crystal, case, method, remark, optical hole mass with E_F shifted rigidly in the undoped host bands to give the same hole count [m_0], "unscreened ħω_p (undoped host, rigid bands, same hole concentration) [eV]"
InAlP2 (P-4m2) at a substitutional Mg doping level of 1.4×10²¹/cm³ (12.5% of In positions), "ordered-alloy model without spin-orbit coupling, periodic arrangement of neutral dopant atoms, undoped bulk r2SCAN cell dimensions", TASK on r²SCAN geometries, the same calculation in HSE06 missed its lab check, 0.676, 1.67